Computed values

When HgAs2 [P-3m1] is calculated with r2SCAN+rVV10, the density is 7.22 g/cm³, the energy above competing phases is 38 meV/atom and the cohesive energy is 2.25 eV/atom.
We ran r2SCAN+rVV10 on In$_2$AuAgTe$_4$ [I$\bar{4}$2m] and found that its density is 6.54 g/cm³, its energy above competing phases is 29 meV/atom, its cohesive energy is 3.04 eV/atom and its states at Fermi level is 0.00 per eV per atom.
When LiCuZn4 [Amm2] is calculated with PBEsol, the density is 7.06 g/cm³, the energy above competing phases is 25 meV/atom and the states at Fermi level is 0.26 per eV per atom.
When Zr$_3$HfO$_8$ [P$\bar{4}$2m] is calculated with r²SCAN, the density is 7.15 g/cm³, the energy above competing phases is 33 meV/atom and the cohesive energy is 7.57 eV/atom.
We ran r²SCAN on Lu2RuAl [P4/mmm] and found that its density is 9.92 g/cm³, its energy above competing phases is 28 meV/atom, its cohesive energy is 5.17 eV/atom and its states at Fermi level is 0.36 per eV per atom.
When MgBa$_2$O$_3$ [Immm] is calculated with r²SCAN, the density is 5.44 g/cm³, the energy above competing phases is 189 meV/atom and the cohesive energy is 5.02 eV/atom.
When In8Al8Se7S9 [P-1] is calculated with r²SCAN, the density is 3.77 g/cm³, the energy above competing phases is 59 meV/atom and the cohesive energy is 3.76 eV/atom.
We ran r²SCAN on HfCu2Si2 [I4/mmm] and found that its density is 8.57 g/cm³, its energy above competing phases is 21 meV/atom, its cohesive energy is 5.09 eV/atom and its states at Fermi level is 0.21 per eV per atom.
When Pd$_2$K [Cmcm] is calculated with r²SCAN, the density is 6.10 g/cm³, the energy above competing phases is -64 meV/atom, the cohesive energy is 3.08 eV/atom and the states at Fermi level is 0.43 per eV per atom.
When Mo$_2$W$_5$Ge$_2$ [I4/mmm] is calculated with r²SCAN, the density is 14.94 g/cm³, the cohesive energy is 6.57 eV/atom and the states at Fermi level is 0.365 per eV per atom.
We ran r2SCAN+rVV10 on Mo$_3$Nb$_2$O$_{14}$ [Imm2] and found that its density is 4.61 g/cm³, its energy above competing phases is 35 meV/atom and its cohesive energy is 6.13 eV/atom.
We ran PBEsol on Ti9Pt7N2 [Pm-3m] and found that its density is 11.99 g/cm³ and its states at Fermi level is 0.86 per eV per atom.
When arsenic monosulfide [Pbcn] is calculated with r2SCAN+rVV10, the density is 3.98 g/cm³, the energy above competing phases is 24 meV/atom and the cohesive energy is 3.21 eV/atom. Experiment gives AsS (α realgar, P21/c) a density of 3.506 g/cm³ (listed as specific gravity).
When ZrO$_3$H$_2$ [P2$_1$/c] is calculated with r²SCAN, the density is 4.37 g/cm³, the energy above competing phases is 45 meV/atom and the cohesive energy is 5.50 eV/atom. Measurements on ZrO3H2 (phase not stated) find a density of 3.25 g/cm³.
When PbAl$_3$Au$_2$ [P$\bar{3}$m1] is calculated with r²SCAN, the density is 9.04 g/cm³, the energy above competing phases is 28 meV/atom, the cohesive energy is 3.76 eV/atom and the states at Fermi level is 0.35 per eV per atom.
When Al2SnSe4 [Cccm] is calculated with PBEsol, the density is 4.67 g/cm³ and the energy above competing phases is 20 meV/atom.
We ran r2SCAN+rVV10 on GaAlTe2 [I4/mcm] and found that its density is 5.18 g/cm³ and its cohesive energy is 3.26 eV/atom.
When KCaYP$_2$O$_8$ [P6$_4$] is calculated with r²SCAN, the density is 3.40 g/cm³, the energy above competing phases is -3 meV/atom and the cohesive energy is 5.90 eV/atom.
When Co$_4$La$_3$Si$_2$B$_2$Br [I$\bar{4}$m2] is calculated with PBEsol, the density is 6.41 g/cm³, the energy above competing phases is 35 meV/atom and the states at Fermi level is 0.54 per eV per atom.
We ran r²SCAN on ScVRu2 [P4/mmm] and found that its density is 8.38 g/cm³, its energy above competing phases is -23 meV/atom, its cohesive energy is 5.84 eV/atom and its states at Fermi level is 0.29 per eV per atom.
We ran PBEsol on Sr$_7$NaO$_7$F [P2$_1$3] and found that its density is 4.78 g/cm³.
When Pa$_4$LuGd$_3$O$_{16}$ [P$\bar{4}$m2] is calculated with r²SCAN, the density is 9.73 g/cm³, the energy above competing phases is 3 meV/atom and the cohesive energy is 7.61 eV/atom.
We ran r2SCAN+U on CrFeO$_3$ [R32] and found that its density is 5.20 g/cm³ and its energy above competing phases is 21 meV/atom. When CrFeO3 (R-3c) is measured, the density is 5 g/cm³.
When CaMg3Se4 [P4/mmm] is calculated with r2SCAN+rVV10, the density is 4.08 g/cm³, the energy above competing phases is 38 meV/atom and the cohesive energy is 3.96 eV/atom.
We ran r²SCAN on silicon dicarbodiimide [I4$_1$22] and found that its density is 0.67 g/cm³, its energy above competing phases is 274 meV/atom and its cohesive energy is 5.74 eV/atom.
When MoLiO$_2$ [R$\bar{3}$m] is calculated with r2SCAN+U, the density is 5.51 g/cm³ and the energy above competing phases is -33 meV/atom.
We ran vdW-DF-cx on NdCsTe$_2$ [R$\bar{3}$m] and found that its density is 5.49 g/cm³ and its energy above competing phases is -87 meV/atom.
We ran r2SCAN+rVV10 on ullmannite-type IrBiS and found that its density is 12.28 g/cm³, its energy above competing phases is -41 meV/atom and its cohesive energy is 4.73 eV/atom. Experiment gives it a density of 12.41 g/cm³ (pyrite type, 298 K, ordered, X-ray density).
We ran r²SCAN on BeMgSiB$_5$ [Cmce] and found that its density is 2.47 g/cm³ and its cohesive energy is 5.23 eV/atom.
We ran r2SCAN+U+rVV10 on MoSiO$_5$ [P4/n] and found that its density is 4.07 g/cm³ and its energy above competing phases is 97 meV/atom.
We ran r2SCAN+rVV10 on BiScSnO6 [Pnc2] and found that its density is 7.06 g/cm³, its energy above competing phases is 27 meV/atom and its cohesive energy is 5.15 eV/atom.
When Ta2NbC3 [Immm] is calculated with r²SCAN, the density is 12.17 g/cm³, the energy above competing phases is 13 meV/atom, the cohesive energy is 8.21 eV/atom and the states at Fermi level is 0.31 per eV per atom.